| Compound | Symmetry | Method | Remark | Result |
|---|---|---|---|---|
| Ti3SnO8 | Immm | revTPSS | doubtful: it includes the strain energy of another functional's geometry | mixing energy relative to SnO<sub>2</sub> and TiO<sub>2</sub> in the P42/mnm structure 26.02 meV atom⁻¹ |
| Gd<sub>2</sub>Au<sub>2</sub>Sn | P4/mbm | LDA+U | - | net spin moment 2.89 μ_B/atom |